Calculated properties

## α-quartz silicon dioxide [P3$_2$21], point defect $\mathrm{B_{Si}}$, net spin 2 μB at charge +1 and 1 μB at charge 0, in a metastable form at charge 0
HISS results
remark: the same atoms are lower as another defect
configuration-coordinate difference ΔQ between the q = +1 and q = 0 equilibrium geometries: 3.98 amu^½ Å
maximum atomic displacement between charge states +1 and 0: 0.50 Å

## tetragonal P42/nmc phase of ZrO$_2$ with 12.5% Si on cation sites, the dopants filling neighbouring cation planes one after another, planes normal to the polar phase's c axis, stress-free, Zr28Si4O64 cell
hybrid DFT (HSE06) results
remark: not checked against measurements; the tetragonal cell is distorted, and is tetragonal only on average
shortest pseudocubic lattice parameter: 5.012 Å
middle pseudocubic lattice parameter: 5.030 Å
maximum pseudocubic lattice parameter: 5.235 Å

## V_O + 2 F near the a-Al$_2$O$_3$/a-InGaZnO$_4$ interface, 2.0 Å into the amorphous Al2O3 from interface 1
HISS results
remark: one site in one model; not checked against measurements
E$_B$ (positive = exothermic binding) from 2 atomic F, same charge 0 on both sides of the reaction: 10.70 eV

## beta-trisilicon tetranitride [P6$_3$/m], point defect $\mathrm{Si_{N}}$, charge +2, spin 1/2, on the N site with 3 Si at a mean 1.73 Å, about C1 symmetry
PBEsol on HSE06 geometries results
total net spin on nitrogen atoms: 0.46 electrons
total net spin on silicon atoms: 0.54 electrons

## (111)-oriented germanium in which every top surface atom carries one H atom, etch step (*Ge)3GeH + H2O(g) → (*Ge)3Ge(OH) + H2(g) (H2O replacing H), 1.25 nm² cell
RPBE//r²SCAN+rVV10 results
remark: not checked against measurements
ΔE$_{ads}$ prior to reaction (< 0 when bound): 0.04 eV
ΣE(isolated products) − ΣE(isolated reactants): 0.10 eV
E(adsorbed products) − E(separated reactants): 0.11 eV
E$_{des}$ of the gaseous product: -0.01 eV

## one In atom filling a single Ni vacancy 2.1 Å beneath the Al/Ni-terminated (110) facet of NiAl
RPBE on rescaled rev-vdW-DF2 geometries results
remark: the same calculation in rev-vdW-DF2 missed its lab check on pure metals; metastable, as a structure with a displaced host atom lies over 1 eV lower
E$_f$(In_Ni) vs. InH$_3$(g) − 3/2 H$_2$(g) and FM solid Ni: 0.97 eV
impurity segregation energy, E(this site) − E(same site type 4.2 Å deep): -0.52 eV

## 2H-tungsten(IV) selenide, point defect $\mathrm{B_{i}}$
hybrid DFT (HSE06) results
remark: a lower state may be missing; this method missed its lab check
highest thermodynamically stable charge state: 1 e
minimum stable charge state: -1 e

## adsorbed H$_2$O on hydroxylated anatase-TiO$_2$(001), 4.7 terminal OH/nm², coverage 0.78 per nm², intact
ωB97M-V//r²SCAN+rVV10 results
remark: not checked against measurements; the real surface's reconstruction is left out
adsorption energy E$_{ads}$ (negative = exothermic): -0.60 eV

## GaAs (F-43m) with S on 6.25% of the As sites (1.4×10²¹ cm⁻³), periodic array of neutral dopants, at the undoped r2SCAN lattice, no spin-orbit coupling
LAK on r²SCAN geometries results
remark: the same calculation in HSE06 missed its lab check; the Fermi level is uncertain; the sampled k-points may miss some valleys
E$_F$ − E$_{VBM}$: 2.081 eV
optical band gap widening: 0.733 eV

## H$_2$O adsorbed on the Rh (111) facet
optB88-vdW//rev-vdW-DF2 results
remark: the same calculation in rev-vdW-DF2 missed its lab check on binding energies
ΔG$_{ads}$ (harmonic approximation, 200 °C, 10 Pa): 0.53 eV
ΔG$_{ads}$ (harmonic approximation, 300 °C, 10 Pa): 0.74 eV
ΔG$_{ads}$ (harmonic approximation, 400 °C, 10 Pa): 0.94 eV

## Zn substituted at the Ta position in non-crystalline Ta$_2$N, mean over sites
DFT (r2SCAN) results
remark: not checked against measurements; a learned potential made the glass
energy of substitution with Zn and Ta chemical potentials taken from the bulk elements: 1.53 eV

## individual Si atom on the (0001) surface of Ti
DFT-PBEsol results
remark: the same calculation in r2SCAN+rVV10 missed its lab check on barriers; the search for paths was incomplete; a saddle lies slightly off the traced path; the program warned about an electronic state
adatom migration barrier for hopping in the most favourable direction: 0.086 eV
activation barrier for atomic exchange between the adatom and the surface layer: 0.486 eV

## pair of neutral Cs and Ta atoms in vacuum, lowest electronic state found, relative to the separate atoms
scalar-relativistic PBE0 results
remark: not checked against measurements
interaction energy at a separation of 0.9 Å: 491.8 eV
interaction energy at a separation of 1 Å: 316.9 eV
interaction energy at a separation of 1.1 Å: 207.9 eV

## non-crystalline Al$_2$O$_3$ with 7.2 surface OH groups per square nanometer, reaction O-[C6H15Si]* + MoCl5 → O-MoCl4* + [C6H15Si]Cl at a full inhibitor layer of butyl(dimethylamino)dimethylsilane (bound by SiMe2(nBu)(NMe2) + H* → SiC6H15* + C2H7N; 2.7 per nm²), 1.11 nm² cell
HSE06-D3(BJ)//r²SCAN+rVV10 results
remark: not checked against measurements; one patch of a glass that a learned potential made; the slab has a lower form
reaction energy before product desorption, relative to the separated reactants: -0.39 eV

## fragmentation of a free MnH molecule into atomic manganese and the H⁻ anion upon electron capture
ωB97M-V//ωB97X-D3(BJ) results
remark: not checked against measurements; a ground state's spin is unsure
reaction threshold energy from thermochemistry at 0 K: 0.68 eV

## clean Cu(111), reaction Zr(NMe2)4 → C8H23N4Zr* + H* (by C-H scission; Zr(NMe2)4 = tetrakis(dimethylamido)zirconium) at a full inhibitor layer of acetic acid (bound by AcOH → C2H3O2* + ½ H2; 6.7 per nm²), 1.48 nm² cell, gas at 10 Pa
transition-state theory on r²SCAN+rVV10 results
remark: not checked against measurements; an unconfirmed saddle; the inhibitors move aside, over an unknown barrier; with estimated vibrations
Arrhenius E$_a$ of the reaction from the adsorbed state at 250 °C: 0.85 eV
log10 of the prefactor of the reaction from the adsorbed state in s⁻¹ at 250 °C: 10.7
decadic logarithm of the rate coefficient in s⁻¹ for reaction out of the adsorbed state at 250 °C: 2.5
base-10 logarithm of the reverse rate coefficient in s⁻¹ at 250 °C: 6.7
log10 of the reactive sticking coefficient at 250 °C: -11.9

## O vacancy near the a-HfO$_2$/monolayer-WS$_2$ interface, 4.2 Å into the amorphous HfO2 from interface 1, at a site bonded to 3 Hf
r²SCAN+rVV10 results
remark: one site in one model; a lower structure may be missing; the same calculation in HSE06 missed its lab check
effective correlation energy U (negative for negative-U behavior), charge state +1: 0.07 eV

## gas-phase dissociative ionization e⁻ + As(vinyl) → As⁺ + C2H3 + 2 e⁻
PBE0-D3(BJ)//ωB97X-D3(BJ) results
remark: not checked against measurements; an atom's spin-orbit lowering may be too small
reaction threshold energy from thermochemistry at 0 K: 12.74 eV

## gaseous SMe⁺, triplet, cation of: methanethiyl radical
ωB97X-D3(BJ) results
r(C–H): 1.100 Å
carbon–sulfur distance: 1.729 Å

## clean Mo(110), surface Mo atom (bonded to 10 Mo, and to 2 C and N of the adsorbate; level with the adsorbate-free surface's top heavy atom) beside the adsorbed product of the step aniline → NHPh* + H* (aniline dissociates at a bond to H), coverage 0.89 per nm²
RPBE ΔSCF on r²SCAN+rVV10 geometries results
remark: its lab check passed, but had no case like this; the product may have lower forms
Mo 3d5/2 BE (vs. E$_F$, one-point calibration to experiment): 227.78 eV
Mo 3d5/2 core-level shift with respect to the substrate line: -0.12 eV

## hydroxyl-covered monoclinic ZrO$_2$($\bar{1}$11) with 4.5 bridged OH groups per nm², band of the O-H stretch of OH bonded to two Zr (the higher in wavenumber of 2 such; one mode per cell) at the reacting site after the step O-H* + HfCl4 → O-HfCl3* + HCl, 1.3 nm² cell
r²SCAN+rVV10 results
remark: such values missed their lab check in r2SCAN+rVV10; the product may have lower forms
harm. freq.: 3769 cm^-1
fundamental frequency in the Morse oscillator model: 3581 cm^-1
harmonic wavenumber with deuterium substituted for hydrogen: 2743 cm^-1

## (110)-oriented silicon terminated with one hydrogen per topmost surface atom, SnCl4 adsorbed, 1.25 nm² cell, gas at 10 Pa
transition-state theory on HSE06-D3(BJ)//r²SCAN+rVV10 results
remark: not checked against measurements
log10 θ$_{mol}$,eq (fractional, non-reactive) at 250 °C: -8.2

## gaseous BF2Cl, name: chlorodifluoroborane
CCSD(T)//ωB97X-D3(BJ) results
remark: not checked against measurements; the ion is at best metastable
adiabatic electron affinity (AEA): -0.22 eV
anion vertical electron detachment energy (VEDE): 1.52 eV

## Sn$_4$As$_3$ [R$\bar{3}$m], r2SCAN structure
LAK + Boltzmann transport with a constant relaxation time results
remark: the same calculation in r2SCAN missed its lab check on Hall coefficients for a constant mean free path; without dispersion, so weakly bound layers or chains may lie too far apart; the mean Hall coefficient's sign depends on the scattering that is assumed
ordinary R$_H$ at 295 K (H ∥ a, low-field limit, negative if electron-like): -2.22 ×10⁻¹⁰ m³/C
low-field ordinary Hall coeff. (295 K, B ∥ c, n-type negative): -3.31 ×10⁻¹⁰ m³/C
295 K ordinary Hall coeff. (low field, avg. over directions, − for electrons, + for holes): -2.58 ×10⁻¹⁰ m³/C

## tetragonal barium titanium oxide [P4mm], point defect $\mathrm{N_{O}}$, on the 2c site with 2 Ti neighbours at a mean 1.99 Å, with the pure elements as reservoirs
hybrid DFT (HSE06) results
remark: the perfect host is probably unstable at 0 K; not checked against measurements
ΔH$_f$ (E$_F$ = E$_{VBM}$ + E$_g$/2): 4.91 eV
stable charge state q at midgap E$_F$: -1 e
ΔE$_f$(q = +4) with the Fermi energy at the VBM: -0.61 eV
ΔE$_f$(q = +3) with the Fermi energy at the VBM: 0.54 eV
ΔE$_f$(q = +2) with the Fermi energy at the VBM: 1.91 eV
ΔE$_f$(q = -1) with the Fermi energy at the VBM: 6.59 eV

## polar Pca2₁ HfO$_2$ containing Ca on 3.12% of cation sites together with compensating O-site vacancies on 1.56% of O sites, (111) film at +3% biaxial strain, one quasi-random Hf31CaO63 cell, single domain, axis 1 the long one and 3 along the polarization as counted from fluorite
DFT (LDA) results
remark: not checked against measurements
elastic stiffness constant C$_{44}$: 73 GPa
elastic stiffness constant C$_{55}$: 57 GPa
elastic stiffness constant C$_{66}$: 95 GPa

## gas-phase dissociative ionization e⁻ + GeMeF → GeF⁺ + CH3 + 2 e⁻
B2GP-PLYP-D3(BJ)//ωB97X-D3(BJ) results
remark: not checked against measurements
reaction threshold energy from thermochemistry at 0 K: 10.21 eV

## CHC* + CH* formation from CHCHC* on the (210) plane of TiSi with a terminating Si layer (unit cell edges b < c < a)
RPBE//rev-vdW-DF2 results
energy barrier for the surface reaction from the adsorbed initial state: 1.38 eV

## gaseous ZrCl4(PMe3)⁻, doublet, anion of: tetrachloro(trimethylphosphine)zirconium
ωB97X-D3(BJ) results
vibrational zero-point energy: 3.247 eV

## polar Pca2₁ HfO$_2$ containing Co on 6.25% of cation sites together with compensating O-site vacancies on 3.12% of O sites, stress-free, one quasi-random Hf30Co2O62 cell, single domain, axis 1 the long one and 3 along the polarization as counted from fluorite
hybrid DFT (HSE06) results
remark: not checked against measurements
piezoelectric constant e$_{33}$: -1.08 C/m2
piezoelectric constant e$_{31}$: -1.73 C/m2
piezoelectric constant e$_{32}$: -1.42 C/m2
piezoelectric constant e$_{15}$: -0.30 C/m2
piezoelectric constant e$_{24}$: 0.42 C/m2

## pair of neutral Zn and Tl atoms in vacuum, lowest electronic state found, classical scattering by the repulsive part of the potential, by centre-of-mass energy
scalar-relativistic CCSD(T) results
remark: not checked against measurements
transport cross-section σ$_{tr}$ at E = 100 eV: 4.80 Å²
transport cross-section σ$_{tr}$ at E = 300 eV: 3.11 Å²

## clean W(110), C atom (in C6H17N3Si; bonded to 2 H and N, and to 3 W of the surface) of reacted SiH(NMe2)3 (split into C6H18N3Si (on W) and H (on W)), coverage 0.88 per nm²
r²SCAN on r²SCAN+rVV10 geometries results
remark: other products may be lower
Bader charge on C in the ground state: -0.13 e
final-state partial charge on C from Bader analysis, including the charge of the core hole: -0.89 e
extra electrons in the adsorbate's Bader volumes with the core hole relative to the ground state (overestimate of charge transfer): 0.71